ωB97M-V//ωB97X-D3(BJ) gives the gas-phase dissociation Mg(EtCp)(NH2)⁺ → Mg(NH2)⁺ + EtCp (remark: not checked against measurements) a dissociation energy D_0 of 2.52 eV.

DFT-r2SCAN gives a Si–Mg defect pair (Si_{Al}–Mg_{Al}) in rhombohedral LaAlO3 (charge 0, C1 symmetry, atom: the defect's Si, with 6 O as neighbours) an Einstein frequency along the stiffest axis (all other atoms fixed) of 543 cm^-1, a single-atom vibrational frequency along the axis of intermediate stiffness with all other atoms frozen of 473 cm^-1 and a ν̃_E (softest axis, all other atoms fixed) of 467 cm^-1.

DFT-r2SCAN gives the Si vacancy-H complex in the near-interface region of SiO2 on polar faces of 4H-SiC (4H-SiC(0001) Si-face/SiO2, interface no. 1, 0.7 Å on the semiconductor side) (remark: one site in one model; this method missed its lab check) a C–H interatomic distance, q = 0 of 1.096 angstrom, a harmonic C-H stretch wavenumber, charge state 0 of 3006 cm^-1, an anharmonically corrected C-H stretching frequency, q = 0 of 2861 cm^-1, a harmonic C-D stretching-mode wavenumber in the 0 charge state of 2207 cm^-1 and an anharmonic C-D stretching frequency, charge state 0 of 2129 cm^-1.

r²SCAN+rVV10 gives the reaction Ge-S + HBr → Ge-Br + H-S of one molecule with one Ge-S bond in a-GeS2 (for one representative 2.22 Å Ge–S bond, attacked Ge coordinated by 4 S, leaving S by 2 Ge, Ge–S–Ge angle 106°) (remark: this method missed its lab check on reaction energies; a learned potential made the glass) a free energy change of the reaction at 25 °C with every gaseous species at 1 bar of 0.59 eV, a free energy change of the reaction at 400 °C with every gaseous species at 1 bar of 1.14 eV and a free energy change of the reaction at 900 °C with every gaseous species at 1 bar of 1.84 eV.